Simulation summary

Calculations on Mg3InSn (P21/m, monoclinic) with DFT-r2SCAN yield an interband part of Im ε(ω) at a photon energy of 0.5 eV of 150, an interband part of Im ε(ω) at a photon energy of 0.75 eV of 94, an interband part of Im ε(ω) at a photon energy of 1 eV of 66, an interband part of Im ε(ω) at a photon energy of 1.25 eV of 65, an interband part of Im ε(ω) at a photon energy of 1.5 eV of 53 and an interband part of Im ε(ω) at a photon energy of 2 eV of 23. With DFT-r2SCAN, we obtain for Mg4Zr (I4/mmm, tetragonal) an interband part of Im ε(ω) at a photon energy of 0.5 eV of 33, an interband part of Im ε(ω) at a photon energy of 0.75 eV of 35, an interband part of Im ε(ω) at a photon energy of 1 eV of 48, an interband part of Im ε(ω) at a photon energy of 1.25 eV of 55, an interband part of Im ε(ω) at a photon energy of 1.5 eV of 46 and an interband part of Im ε(ω) at a photon energy of 2 eV of 34. Calculations on CaRh6Sb3As (P-6m2, hexagonal) with DFT-r2SCAN yield an interband part of Im ε(ω) at a photon energy of 0.5 eV of 31, an interband part of Im ε(ω) at a photon energy of 0.75 eV of 25, an interband part of Im ε(ω) at a photon energy of 1 eV of 21, an interband part of Im ε(ω) at a photon energy of 1.25 eV of 25, an interband part of Im ε(ω) at a photon energy of 1.5 eV of 21 and an interband part of Im ε(ω) at a photon energy of 2 eV of 20. With DFT-r2SCAN, we obtain for LaMgPdCu (R3m, rhombohedral) an interband part of Im ε(ω) at a photon energy of 3 eV of 10 and an interband part of Im ε(ω) at a photon energy of 5 eV of 6.0. Calculations on Sr2Zn3In4Ga (P-4m2, tetragonal) with DFT-r2SCAN yield an interband part of Im ε(ω) at a photon energy of 0.5 eV of 52, an interband part of Im ε(ω) at a photon energy of 0.75 eV of 24, an interband part of Im ε(ω) at a photon energy of 1 eV of 13, an interband part of Im ε(ω) at a photon energy of 1.25 eV of 12, an interband part of Im ε(ω) at a photon energy of 1.5 eV of 23 and an interband part of Im ε(ω) at a photon energy of 2 eV of 20. With DFT-r2SCAN, we obtain for CaY2Zn9 (R-3m, rhombohedral) an interband part of Im ε(ω) at a photon energy of 3 eV of 15 and an interband part of Im ε(ω) at a photon energy of 5 eV of 6.7. With DFT-r2SCAN, we obtain for La3Ag2Ga3 (Cmcm, orthorhombic) an interband part of Im ε(ω) at a photon energy of 3 eV of 8.7 and an interband part of Im ε(ω) at a photon energy of 5 eV of 7.8. With DFT-r2SCAN, we obtain for SrPdPtIn5 (Imm2, orthorhombic) an interband part of Im ε(ω) at a photon energy of 0.5 eV of 37, an interband part of Im ε(ω) at a photon energy of 0.75 eV of 35, an interband part of Im ε(ω) at a photon energy of 1 eV of 45, an interband part of Im ε(ω) at a photon energy of 1.25 eV of 47, an interband part of Im ε(ω) at a photon energy of 1.5 eV of 38 and an interband part of Im ε(ω) at a photon energy of 2 eV of 20. With DFT-r2SCAN, we obtain for NiIrCu2 (C2/m, monoclinic) an interband part of Im ε(ω) at a photon energy of 0.5 eV of 100, an interband part of Im ε(ω) at a photon energy of 0.75 eV of 79, an interband part of Im ε(ω) at a photon energy of 1 eV of 57, an interband part of Im ε(ω) at a photon energy of 1.25 eV of 45, an interband part of Im ε(ω) at a photon energy of 1.5 eV of 34 and an interband part of Im ε(ω) at a photon energy of 2 eV of 23. Calculations on C40 TiSi2 (P6222, hexagonal) with DFT-r2SCAN yield an interband part of Im ε(ω) at a photon energy of 0.5 eV of 43, an interband part of Im ε(ω) at a photon energy of 0.75 eV of 28, an interband part of Im ε(ω) at a photon energy of 1 eV of 24, an interband part of Im ε(ω) at a photon energy of 1.25 eV of 26, an interband part of Im ε(ω) at a photon energy of 1.5 eV of 21 and an interband part of Im ε(ω) at a photon energy of 2 eV of 17. Calculations on Pt3InSb2 (Cmcm, orthorhombic) with DFT-r2SCAN yield an interband part of Im ε(ω) at a photon energy of 3 eV of 8.6 and an interband part of Im ε(ω) at a photon energy of 5 eV of 8.2. With DFT-r2SCAN, we obtain for SrAuGa6 (P4/mmm) an interband part of Im ε(ω) at a photon energy of 3 eV of 20 and an interband part of Im ε(ω) at a photon energy of 5 eV of 5.3. Calculations on TmPtAl (Pnma, orthorhombic) with DFT-r2SCAN yield an interband part of Im ε(ω) at a photon energy of 0.5 eV of 38, an interband part of Im ε(ω) at a photon energy of 0.75 eV of 43, an interband part of Im ε(ω) at a photon energy of 1 eV of 42, an interband part of Im ε(ω) at a photon energy of 1.25 eV of 35, an interband part of Im ε(ω) at a photon energy of 1.5 eV of 23 and an interband part of Im ε(ω) at a photon energy of 2 eV of 15. Calculations on Sr2AuGa7 (P4mm, tetragonal) with DFT-r2SCAN yield an interband part of Im ε(ω) at a photon energy of 0.5 eV of 58, an interband part of Im ε(ω) at a photon energy of 0.75 eV of 30, an interband part of Im ε(ω) at a photon energy of 1 eV of 24, an interband part of Im ε(ω) at a photon energy of 1.25 eV of 18, an interband part of Im ε(ω) at a photon energy of 1.5 eV of 21 and an interband part of Im ε(ω) at a photon energy of 2 eV of 23. Calculations on Ag6In5Ga (Immm) with DFT-r2SCAN yield an interband part of Im ε(ω) at a photon energy of 3 eV of 6.8 and an interband part of Im ε(ω) at a photon energy of 5 eV of 2.9. With r2SCAN+rVV10, we obtain for BaIrSb2 (R-3m) an interband part of Im ε(ω) at a photon energy of 3 eV of 10 and an interband part of Im ε(ω) at a photon energy of 5 eV of 11. With DFT-r2SCAN, we obtain for WPd4 (R-3m, rhombohedral) an interband part of Im ε(ω) at a photon energy of 3 eV of 14 and an interband part of Im ε(ω) at a photon energy of 5 eV of 6.9. With DFT-r2SCAN, we obtain for Nb10Ge6C (P-31m, trigonal) an interband part of Im ε(ω) at a photon energy of 3 eV of 15 and an interband part of Im ε(ω) at a photon energy of 5 eV of 13. Calculations on PtZnGa (P42/mmc) with DFT-r2SCAN yield an interband part of Im ε(ω) at a photon energy of 3 eV of 5.9 and an interband part of Im ε(ω) at a photon energy of 5 eV of 4.7. Calculations on Sr6RhIr (C2/m) with r2SCAN+rVV10 yield an interband part of Im ε(ω) at a photon energy of 0.5 eV of 37, an interband part of Im ε(ω) at a photon energy of 0.75 eV of 34, an interband part of Im ε(ω) at a photon energy of 1 eV of 21, an interband part of Im ε(ω) at a photon energy of 1.25 eV of 15, an interband part of Im ε(ω) at a photon energy of 1.5 eV of 14 and an interband part of Im ε(ω) at a photon energy of 2 eV of 10. With DFT-r2SCAN, we obtain for HfNbMoZn (P4mm, tetragonal) an interband part of Im ε(ω) at a photon energy of 3 eV of 23 and an interband part of Im ε(ω) at a photon energy of 5 eV of 13. Calculations on Ge5Te6 (C2/m) with r2SCAN+rVV10 yield an interband part of Im ε(ω) at a photon energy of 0.5 eV of 72, an interband part of Im ε(ω) at a photon energy of 0.75 eV of 21, an interband part of Im ε(ω) at a photon energy of 1 eV of 17, an interband part of Im ε(ω) at a photon energy of 1.25 eV of 53, an interband part of Im ε(ω) at a photon energy of 1.5 eV of 47 and an interband part of Im ε(ω) at a photon energy of 2 eV of 35. With r2SCAN+rVV10, we obtain for Ba2Cd (I4/mmm, tetragonal) an interband part of Im ε(ω) at a photon energy of 3 eV of 4.2 and an interband part of Im ε(ω) at a photon energy of 5 eV of 2.3. With DFT-r2SCAN, we obtain for AgPdTe2 (Pmma, orthorhombic) an interband part of Im ε(ω) at a photon energy of 3 eV of 4.0 and an interband part of Im ε(ω) at a photon energy of 5 eV of 6.9. Calculations on TaNbNi (Fddd, orthorhombic) with DFT-r2SCAN yield an interband part of Im ε(ω) at a photon energy of 3 eV of 17 and an interband part of Im ε(ω) at a photon energy of 5 eV of 13. Calculations on B2 CaCd with DFT-r2SCAN yield an interband part of Im ε(ω) at a photon energy of 0.5 eV of 8.1, an interband part of Im ε(ω) at a photon energy of 0.75 eV of 3.1, an interband part of Im ε(ω) at a photon energy of 1 eV of 2.9, an interband part of Im ε(ω) at a photon energy of 1.25 eV of 2.7, an interband part of Im ε(ω) at a photon energy of 1.5 eV of 2.7 and an interband part of Im ε(ω) at a photon energy of 2 eV of 7.5. Calculations on SrCuAl2Si (I4mm, tetragonal) with DFT-r2SCAN yield an interband part of Im ε(ω) at a photon energy of 0.5 eV of 37, an interband part of Im ε(ω) at a photon energy of 0.75 eV of 22, an interband part of Im ε(ω) at a photon energy of 1 eV of 16, an interband part of Im ε(ω) at a photon energy of 1.25 eV of 9.9, an interband part of Im ε(ω) at a photon energy of 1.5 eV of 12 and an interband part of Im ε(ω) at a photon energy of 2 eV of 16. Calculations on MgPdAu (P63/mmc, hexagonal) with DFT-r2SCAN yield an interband part of Im ε(ω) at a photon energy of 0.5 eV of 49, an interband part of Im ε(ω) at a photon energy of 0.75 eV of 23, an interband part of Im ε(ω) at a photon energy of 1 eV of 15, an interband part of Im ε(ω) at a photon energy of 1.25 eV of 13, an interband part of Im ε(ω) at a photon energy of 1.5 eV of 10 and an interband part of Im ε(ω) at a photon energy of 2 eV of 12. Calculations on Y12Cu6Sn (Im-3, cubic) with DFT-r2SCAN yield an interband part of Im ε(ω) at a photon energy of 0.5 eV of 57, an interband part of Im ε(ω) at a photon energy of 0.75 eV of 45, an interband part of Im ε(ω) at a photon energy of 1 eV of 36, an interband part of Im ε(ω) at a photon energy of 1.25 eV of 27, an interband part of Im ε(ω) at a photon energy of 1.5 eV of 23 and an interband part of Im ε(ω) at a photon energy of 2 eV of 18. With DFT-r2SCAN, we obtain for Y5GaSe4 (I4/m, tetragonal) an interband part of Im ε(ω) at a photon energy of 0.5 eV of 28, an interband part of Im ε(ω) at a photon energy of 0.75 eV of 10, an interband part of Im ε(ω) at a photon energy of 1 eV of 6.0, an interband part of Im ε(ω) at a photon energy of 1.25 eV of 7.8, an interband part of Im ε(ω) at a photon energy of 1.5 eV of 11 and an interband part of Im ε(ω) at a photon energy of 2 eV of 7.8. Calculations on V4W5Mo4 (C2/m, monoclinic) with DFT-r2SCAN yield an interband part of Im ε(ω) at a photon energy of 0.5 eV of 56, an interband part of Im ε(ω) at a photon energy of 0.75 eV of 41, an interband part of Im ε(ω) at a photon energy of 1 eV of 39, an interband part of Im ε(ω) at a photon energy of 1.25 eV of 37, an interband part of Im ε(ω) at a photon energy of 1.5 eV of 32 and an interband part of Im ε(ω) at a photon energy of 2 eV of 25. Calculations on Rh3Si2 (P-3m1, trigonal) with DFT-r2SCAN yield an interband part of Im ε(ω) at a photon energy of 3 eV of 11 and an interband part of Im ε(ω) at a photon energy of 5 eV of 9.1.